First-principles data

We ran r2SCAN on interstitial Si near the interface of HfO2/SiO2 on Si(001) (2.2 Å into the amorphous SiO2 from interface 2, the first interface of SiO2 with HfO2, bonded to 4 O at charge +2, bonded to 2 O at charge 0) (remark: one site in one model; includes a wider rearrangement of the stack; the defect moves or rebonds away from this site; not converged with the cell's size; its depth differs with its charge; the same calculation in HSE06 missed its lab check) and found that its energy of the +2/0 charge transition level above the valence-band maximum of silicon is 0.54 eV.
We ran TASK on near-interface N_Si in the HfO₂/Si(001) system (8.2 Å into the Si from interface 2, the lower (001) face of Si against HfO2) (remark: one site in one model; the same calculation in HSE06 missed its lab check) and found that its energy of the +1/0 charge transition level above the valence-band maximum of silicon is 0.15 eV and its energy of the 0/-1 charge transition level above the valence-band maximum of silicon is 0.80 eV.
We ran TASK on V_O near the SiO₂/Si(001) interface (1.1 Å into the amorphous SiO2 from interface 1) (remark: one site in one model; one charge is only metastable; the same calculation in HSE06 missed its lab check) and found that its energy of the +2/0 charge transition level above the valence-band maximum of silicon is -0.96 eV and its energy of the +1/0 charge transition level above the valence-band maximum of silicon is -2.02 eV.
We ran HISS on near-interface B_Si in the Si₄O₅N₂/Si(001) system (1.1 Å into the Si from interface 1) (remark: one site in one model; the same calculation in HSE06 missed its lab check) and found that its energy of the +1/-1 charge transition level above the valence-band maximum of silicon is 0.88 eV.